Calculations on Bi1 Cs1 O2 (space group C2/c) with r2SCAN yield a stiffness matrix element C44 of 12.9 GPa, a stiffness matrix element C55 of 27.4 GPa, a stiffness matrix element C66 of 8.5 GPa, a stiffness matrix element C15 of -1.2 GPa, a stiffness matrix element C25 of 2.2 GPa and a stiffness matrix element C35 of -8.1 GPa.